Computed values

YSi (Cmcm), 0.2 at.% excess Si
functional: RPBE + transition-state theory with r2SCAN vibrations
remark: the same calculation in r2SCAN missed its lab check on diffusion in compounds; a lower path may exist
local Arrhenius slope −kB ∂ln D/∂(1/T) at 300 °C for net-transport, non-tracer D of Y along c: 1.91 eV
base-10 logarithm of the net-transport diffusion coefficient of yttrium along [001], as distinct from its tracer value, in cm²/s at 100 °C: -31.3
base-10 logarithm of the net-transport diffusion coefficient of yttrium along [001], as distinct from its tracer value, in cm²/s at 300 °C: -22.3
base-10 logarithm of the net-transport diffusion coefficient of yttrium along [001], as distinct from its tracer value, in cm²/s at 400 °C: -19.8